When the zirconium telluride Zr3Te4 [P-3m1] is calculated with r2SCAN+D4, the shear modulus is 31 GPa and the Young's modulus is 75 GPa.

We ran r2SCAN on TiSi5O12 [C2] and found that its shear modulus is 33 GPa and its Young's modulus is 73 GPa.

When InTlS2-III is calculated with r2SCAN, the shear modulus is 25 GPa and the Young's modulus is 65 GPa.

When the sodium copper titanium selenide NaCu7Ti2Se8 [P-4m2] is calculated with r2SCAN, the shear modulus is 20 GPa and the Young's modulus is 53 GPa.

When Cu2Sc2Ge4O13 [P21/m] is calculated with r2SCAN+U, the shear modulus is 44 GPa and the Young's modulus is 114 GPa.

When the barium nickel fluoride BaNi4F12 [Im-3] is calculated with r2SCAN, the shear modulus is 47 GPa and the Young's modulus is 107 GPa.

When the indium tin telluride InSn5Te4 [I4/mmm] is calculated with r2SCAN, the shear modulus is 15 GPa and the Young's modulus is 41 GPa.

When the lithium tin carbide Li4SnC4 [P-3m1] is calculated with r2SCAN, the shear modulus is 39 GPa and the Young's modulus is 96 GPa.

When LaSiO [R-3m] is calculated with r2SCAN, the shear modulus is 55 GPa and the Young's modulus is 139 GPa.

We ran r2SCAN on the barium hafnium titanium oxide Ba6Hf5TiO18 [C2/m] and found that its shear modulus is 110 GPa and its Young's modulus is 272 GPa.

We ran r2SCAN+U on the holmium nickel tantalum oxide Ho3Ni2TaO9 [P21/c] and found that its shear modulus is 83 GPa and its Young's modulus is 216 GPa.

When rock salt YO is calculated with PBEsol, the shear modulus is 91 GPa and the Young's modulus is 230 GPa.